Calculated properties

Compound & Symmetry & Case & Theory & Remark & Result \\
\hline
Bi$_{2}$GeTe$_{4}$ & - & atomically thin sheet, uniaxial strain of +2% parallel to the shortest primitive vector & PBEsol & - & E$_{vac}$ − E$_{VBM}$ 5.18 eV \\
FeO$_{3}$SSc$_{2}$ & P$\bar{6}$m2, hexagonal & (0001)-layered antiferromagnetic order & PBE & - & mean density of states in a window of roughly ±0.4 eV centred on E$_{F}$ 0.202 states/eV per atom; largest local spin magnetic moment μ$_{spin}$ 3.419 μB \\
Al$_{2}$GaN$_{3}$ & Cm, monoclinic & +2% axial strain in the [100] direction & PBE & - & energy difference ΔE with respect to the unstrained lattice 3.782 meV per atom; uniaxial stress (tension positive) 5.597 GPa \\
PtSi$_{4}$TiZr$_{2}$ & Pm, monoclinic & (100)-plane biaxial strain: +1% & r2SCAN & - & cell volume per atom 16.3 Å^3/atom \\
AsIn$_{3}$PSb & Cm, monoclinic & -1.5% axial strain in the [100] direction & r2SCAN & - & unit-cell edge length a 14.29 Å; unit cell dimension b 4.382 Å; lattice constant c 6.200 Å; mass per unit volume 5.394 g/cm3; average nearest-neighbour interatomic distance 2.614 Å; min. P–1NN distance 2.549 Å \\
YScGaN3 & P3m1 & - & PBEsol & - & electron effective mass 0.35 mₑ \\
AsGa$_{5}$N$_{2}$P$_{2}$ & R3m, rhombohedral & -2% axial strain in the [0001] direction & PBE & - & computed energy band gap 0.00 eV \\
CGeHfSn & R3m, rhombohedral & - & rev-vdW-DF2 & - & mean density of states in a window of roughly ±0.2 eV centred on E$_{F}$ 0.382 states/eV per atom; mean Fermi speed 7.060 10⁵ m/s \\
Cu$_{2}$TaZr & P4mm, tetragonal & (001)-plane biaxial strain: +1% & EAM (force field) & - & energy difference ΔE with respect to the unstrained lattice 0.967 meV per atom; mean in-plane stress (negative in compression) 1.039 GPa \\
CoFe$_{2}$Ni & Pmmm, orthorhombic & +0.5% axial strain in the [010] direction & PBEsol & - & magnetization M 1.77 μB per atom \\
SSeSn & - & atomically thin sheet, +1.5% equibiaxial in-plane strain & PBE+SOC & doubtful & E$_{vac}$ − E$_{VBM}$ 6.09 eV \\
Pb$_{6}$Te$_{7}$Zn & R$\bar{3}$m, rhombohedral & - & PBE & doubtful: it includes the strain energy of another functional's geometry & ΔE$_{f}$ -0.34 eV per atom \\